Calculated properties

With HSE06@PBE, we obtain for tetragonal RbGaHf2O6 (P4/mmm, tetragonal) (biaxial ε∥ = +1.5%, (110) plane) a computed smallest direct gap of 3.524 eV.
With HSE06+D3(BJ), we obtain for monoclinic HfTiSSe3 (Pm, monoclinic) (under +4.5% shear between [010] and [100]) a computed smallest direct gap of 0.724 eV.
With mTASK, we obtain for monoclinic In2Al4PSb5 (Cm, monoclinic) (-3.6% biaxial strain in (001), no Poisson relaxation) a computed smallest direct gap of 1.410 eV.
Calculations on triclinic C8H10N2O6 (P1, triclinic) (at p = 1.5 GPa) with GW (G0W0 from HSE06) yield a computed smallest direct gap of 6.482 eV.